DFT results

When scheelite-type ZrSiO$_{4}$ (0 0 1) (10.5 Å film) is calculated with DFT-PBE (remark: doubtful: it includes the strain energy of another functional's geometry), the surface energy per unit area is 0.8 J m-2.
When orthorhombic PdSeS (0 1 0) (Pca2$_{1}$, #29) (5.9 Å film) is calculated with rev-vdW-DF2 (remark: doubtful: it includes the strain energy of another functional's geometry), the surface energy per unit area is 0.6 J m-2.
We ran AM05 on the (1 0 0) surface plane of tetragonal titanium tin oxide (TiSnO$_{4}$) (I$\bar{4}$m2, #119) (3.9 Å film) and found that its surface energy per unit area is 0.6 J m-2.
When rock-salt ScN (0 0 1) (Fm$\bar{3}$m, #225) (9.0 Å film) is calculated with DFT-PBE (remark: doubtful: it includes the strain energy of another functional's geometry), the surface energy per unit area is 1.2 J m-2.
When orthorhombic ordered NbW$_{0.5}$Mo$_{0.5}$ (0 1 0) (Cmmm, #65) (4.5 Å film) is calculated with DFT-PBE (remark: doubtful: it includes the strain energy of another functional's geometry), the surface energy per unit area is 2.6 J m-2.
We ran DFT-PBEsol on tetragonal ordered Sc$_{0.5}$In$_{0.5}$N (1 1 0) (P4/mmm, #123) (11.4 Å film) and found that its surface energy per unit area is 1.0 J m-2.
When the (11-20) surface of HfSiC2 (P3m1) (8.3 Å film) is calculated with DFT-PBE, the surface energy per unit area is 1.5 J m-2.
When the (110) surface of zinc-blende CdSe (F-43m) (8.6 Å film) is calculated with PET-OMAD-S (machine-learned potential), the surface energy per unit area is 0.3 J m-2.
When half-Heusler TiNiSi (1 1 0) (3.9 Å film) is calculated with DFT-PBE, the surface energy per unit area is 2.2 J m-2.
We ran DFT-PBEsol on rhombohedral ordered ZnS$_{0.5}$Se$_{0.5}$ (11$\bar{2}$0) (R3m, #160) (7.8 Å film) and found that its surface energy per unit area is 0.4 J m-2.
We ran DFT-r2SCAN on the (100) surface of Ru3RhCo2Al6 (P2/m) (6.2 Å film) (remark: doubtful: it includes the strain energy of another functional's geometry) and found that its surface energy per unit area is 2.5 J m-2.
When rhombohedral ordered In$_{0.5}$Al$_{0.5}$N (10$\bar{1}$0) (R$\bar{3}$m, #166) (5.4 Å film) is calculated with rev-vdW-DF2 (remark: doubtful: it includes the strain energy of another functional's geometry), the surface energy per unit area is 1.9 J m-2.